First-principles data

| Formula | System | Functional | Remark | Oxygen K-edge XAS onset (0.25 Mb cross-section threshold) [eV] | Absorption-weighted mean photon energy ⟨E⟩ at the O K edge from 528 to 548 eV [eV] | O K-edge XAS peak position (1st of 4 peaks) [eV] | O K-edge photoabsorption peak location (no. 2 of 4) [eV] | Energy of the 3rd of 4 peaks in the O K-edge XAS spectrum [eV] | Location of the 4th of 4 maxima in the O K-edge absorption cross-section [eV] |
|---|---|---|---|---|---|---|---|---|---|
| amorphous InGaZnO4 | O atom (neighbours Ga at 1.82 Å (which has 4 O), Zn at 1.96 Å (5 O), Zn at 1.98 Å (4 O)), defect-free, quenched sample 8, rearranged to a lower form, 1 eV broadening, energy scale calibrated to ZnO's measured peak | r2SCAN with a full core hole | such values missed their lab check; a learned potential made the glass | 531.74 | 538.43 | 533.5 | 535.4 | 538.4 | 542.3 |